1. ordered Hf$_{0.75}$Zr$_{0.25}$Se$_{2}$ in P2/m, neutral point defect v$_\text{Hf}$ (site 1 of 3), 24-site supercell: PBE+D3(BJ) (remark: doubtful: the moment doesn't fit the electron count, so bands are partly filled on this k-mesh) net spin magnetic moment per cell 1.222 Bohr magnetons, largest single-site spin moment (m$_{max}$) 0.123 Bohr magnetons
2. half-Heusler ScNiSb in F$\bar{4}$3m, neutral point defect Ni$_\text{Sb}$, 24-site supercell: r²SCAN (remark: doubtful) net spin magnetic moment per cell 1 Bohr magnetons, largest single-site spin moment (m$_{max}$) 0.838 Bohr magnetons
3. hexagonal LiO in P63/mmc, F substituting for O, 1 in 16: GGA-PBE net spin magnetic moment per cell 1 Bohr magnetons, largest single-site spin moment (m$_{max}$) 0.246 Bohr magnetons
4. YScF$_{6}$ in Fm$\bar{3}$m, point defect Ti$_\text{Y}$, substitution level 1/4: GGA-PBEsol net spin magnetic moment per cell 1.001 Bohr magnetons, largest single-site spin moment (m$_{max}$) 0.856 Bohr magnetons
5. In$_{4}$PN$_{3}$ in P$\bar{4}$3m, neutral point defect In$_\text{P}$, 32-site supercell: GGA-PBE (remark: doubtful: the moment doesn't fit the electron count, so bands are partly filled on this k-mesh) net spin magnetic moment per cell 2.965 Bohr magnetons, largest single-site spin moment (m$_{max}$) 0.442 Bohr magnetons
6. manganese pyrovanadate in C2/m, neutral point defect Va$_\text{O}$ (3-fold site), 33-site supercell: HSE net spin magnetic moment per cell 32 Bohr magnetons, largest single-site spin moment (m$_{max}$) 4.000 Bohr magnetons
7. CsBC$_{7}$ in Amm2, neutral point defect O$_\text{i}$, 36-site supercell: PBE+D3(BJ) (remark: doubtful: the moment doesn't fit the electron count, so bands are partly filled on this k-mesh) net spin magnetic moment per cell 1.111 Bohr magnetons, largest single-site spin moment (m$_{max}$) 0.858 Bohr magnetons
8. ordered Ga$_{0.5}$Al$_{0.5}$N in R3m, point defect C$_\text{N}$ (next to 1 Al and 3 Ga), substitution level 1/14: GGA-PBEsol (remark: doubtful: the moment doesn't fit the electron count, so bands are partly filled on this k-mesh) net spin magnetic moment per cell 0.812 Bohr magnetons, largest single-site spin moment (m$_{max}$) 0.109 Bohr magnetons